DFT results

| Crystal | Case | Theory | Remark | As 3d5/2 core-electron binding energy (CEBE) from the adsorbate-free substrate's vacuum level on a scale anchored to one measured line [eV] |
|---|---|---|---|---|
| bare GaAs (110) substrate | surface As atom (bonded to H and 3 Ga; 0.4 Å below the adsorbate-free surface's top heavy atom) beside reacted HBr (split into Br (on Ga) and H (on As)), surface coverage 0.74 nm⁻² | PBEsol ΔSCF on r2SCAN+rVV10 geometries | its lab check passed, but had no case like this; its calibration, in a metal, may not carry over; other products may be lower | 46.47 |